First-principles data

SrMg5P4 (P-3m1); r2SCAN meta-GGA; electron mass (in the ab plane): 0.33 m_e; electron mass (along c): 4.6 m_e
orthorhombic Li₇B₁₈Cl (Amm2, No. 38); r2SCAN meta-GGA; electron mass (along a): 0.26 m_e; electron mass (along b): 0.43 m_e; electron mass (along c): 0.67 m_e
monoclinic PaS₄I (P2₁/m, No. 11); r2SCAN+rVV10; electron mass (along b): 3.8 m_e; electron mass (along c): 5.7 m_e; electron mass (normal to the bc plane): 45 m_e
Li2CePrO2Te2 (P4mm); r2SCAN meta-GGA; electron mass (in the ab plane): 9.1 m_e; electron mass (along c): 12 m_e
C18H24CuN2O12 (P-1); r2SCAN+rVV10; electron mass (at 10° from [110]): 2.1 m_e; electron mass (at 27° from [1−10]): 13 m_e
rhombohedral Na₃LiZr₃Se₈ (R3̄m, No. 166); r2SCAN meta-GGA; electron mass (in the ab plane): 0.53 m_e; electron mass (along c): 1.6 m_e
orthorhombic Zr₂O(AsO₄)₂ (Cmce, No. 64); r2SCAN meta-GGA; electron mass (along a): 1.0 m_e; electron mass (along b): 1.2 m_e; electron mass (along c): 3.5 m_e
monoclinic CaMgTaN₃ (P2₁/m, No. 11); r2SCAN meta-GGA; electron mass (along b): 0.31 m_e; electron mass (along [101]): 0.43 m_e; electron mass (at 16° from [10−1]): 3.4 m_e
rhombohedral Li₂PbMnI₆ (R3, No. 146); r2SCAN+U+rVV10; electron mass (in the ab plane): 2.2 m_e; electron mass (along c): 1.8 m_e
rhombohedral K₄ZnP₂ (R3̄m, No. 166); r2SCAN+rVV10; electron mass (in the ab plane): 0.32 m_e; electron mass (along c): 0.27 m_e
tetragonal NaBiCu₂O₄ (P4/nmm, No. 129); r2SCAN meta-GGA; electron mass (in the ab plane): 1.4 m_e; electron mass (along c): 9.1 m_e
orthorhombic Ba₂Ge₂Se₅ (Pnma, No. 62); r2SCAN+rVV10; electron mass (along b): 0.52 m_e; electron mass (along a): 0.77 m_e; electron mass (along c): 0.81 m_e